First-principles data

vdW-DF-cx run on delta-hafnium nitride finished: D(E) averaged from about 0.4 eV below to about 0.4 eV above EF = 0.293 states/eV per atom
PBE run on CsCl-type MnHg (space group Pm-3m), neutral Hg-on-Mn antisite, 32-atom cell finished: D(E) averaged from about 0.4 eV below to about 0.4 eV above EF = 0.615 states/eV per atom, degree of spin polarisation around EF = 2.93 %, net spin magnetisation per cell = 4.188 Bohr magnetons, largest on-site spin moment = 3.875 Bohr magnetons